Computed values

YRh/3C-SiC (110) contact
functional: DFT-r2SCAN
interfacial energy γ: 1.77 J m⁻²

cubic PdCu<sub>3</sub> (111) deposited on hexagonal AcBr<sub>3</sub> (10-10)
functional: r²SCAN+rVV10
shortest distance across the interface: 2.43 Å
dipole-induced potential shift at the interface: 0.34 eV

Pm-3m YZn(111) on Fddd TiSi2(010)
functional: r²SCAN+rVV10
work of interfacial separation: 3.42 J m⁻²
shortest distance across the interface: 2.83 Å
work function of YZn minus that of TiSi<sub>2</sub>: -2.18 eV

SrZrO<sub>3</sub>/La<sub>0.5</sub>Bi<sub>0.5</sub>Sc<sub>0.75</sub>Lu<sub>0.25</sub>O<sub>3</sub> heterojunction, (001) orientation, at the in-plane lattice constant of LaScO<sub>3</sub>
functional: a dielectric-dependent hybrid + SOC
valence band lineup (SrZrO<sub>3</sub> measured from La<sub>0.5</sub>Bi<sub>0.5</sub>Sc<sub>0.75</sub>Lu<sub>0.25</sub>O<sub>3</sub>): -1.181 eV
calculated energy gap of SrZrO<sub>3</sub>: 5.902 eV
calculated energy gap of La<sub>0.5</sub>Bi<sub>0.5</sub>Sc<sub>0.75</sub>Lu<sub>0.25</sub>O<sub>3</sub>: 3.851 eV

Au (111) bonded to CaCO<sub>3</sub> (10−14) (calcite type)
functional: r²SCAN+rVV10
remark: this method failed a lab check: a work of adhesion's change between two substrates
work of separation (WoS): 0.52 J m⁻²
adhesion energy W<sub>ad</sub> (capped at twice the metal's surface energy): 0.52 J m⁻²
Young contact angle θ<sub>Y</sub>: 125 °

cubic Nb<sub>3</sub>Pt (111) on an enargite-type Cu<sub>3</sub>PSe<sub>4</sub> (010) substrate
functional: r²SCAN+rVV10 with HSE06 band edges
remark: this method failed a lab check: a barrier's change between two metals on one substrate
E<sub>c</sub> − E<sub>F</sub> at the interface: 0.64 eV
E<sub>F</sub> − E<sub>v</sub> at the interface: 0.43 eV

1L-TiS<sub>3</sub>/ZrSiTe
functional: r²SCAN+rVV10 with HSE06 band edges
remark: this method failed a lab check: a barrier's change between two contacts, against spectra
E<sub>c</sub> − E<sub>F</sub> at the interface: 0.38 eV
E<sub>F</sub> − E<sub>v</sub> at the interface: 0.736 eV

TiPdGe/BP (110) contact
functional: DFT-r2SCAN
interfacial energy γ: 1.61 J m⁻²

crystalline Hf<sub>3</sub>AlN<sub>4</sub> gate on amorphous ZrO<sub>2</sub>, with 7 O/nm² at the interface
functional: r²SCAN with HSE06 band edges
remark: a learned potential made the glass; doubtful
E<sub>F</sub> − E<sub>v</sub> at the interface: 4.019 eV

ZrSi<sub>2</sub>/Si (110) contact, with interfacial Zn
functional: DFT-r2SCAN
interfacial energy γ: 1.24 J m⁻²

Mo host with Ta solute at T = 650 K
functional: DFT-r2SCAN
free energy of grain boundary segregation: -0.057 eV
grain boundary segregation energy for the lowest-energy site: -0.240 eV
volume misfit of the solute atom: 2.029 Å³

tetragonal CdSnP<sub>2</sub> (101)/tetragonal ZnSnAs<sub>2</sub> (101) heterointerface, fit 3
functional: r²SCAN+rVV10
remark: not checked against measurements
valence band lineup (CdSnP<sub>2</sub> measured from ZnSnAs<sub>2</sub>): -0.39 eV
conduction band lineup (CdSnP<sub>2</sub> measured from ZnSnAs<sub>2</sub>): 0.16 eV

orthorhombic BaTiO<sub>3</sub> (100)/tetragonal CdZnTe<sub>2</sub> (001) [zincblende (100)] heterointerface
functional: r²SCAN+rVV10 with HSE06 band edges
valence band lineup (BaTiO<sub>3</sub> measured from CdZnTe<sub>2</sub>): -3.13 eV
conduction band lineup (BaTiO<sub>3</sub> measured from CdZnTe<sub>2</sub>): -1.14 eV

cubic AlAs (110) deposited on cubic GaP (110)
functional: r²SCAN+rVV10
work of separation (WoS): 2.06 J m⁻²
minimum film–substrate interatomic distance: 2.36 Å
dipole-induced energy shift at the interface: -0.15 eV

BeCu on 3C-SiC(110)
functional: r²SCAN with HSE06 band edges
remark: this method failed its lab check
E<sub>c</sub> − E<sub>F</sub> at the interface: 0.55 eV
E<sub>F</sub> − E<sub>v</sub> at the interface: 1.67 eV

AuCu/AlGaN<sub>2</sub> (000-1) contact
functional: DFT-r2SCAN
interfacial energy γ: 1.81 J m⁻²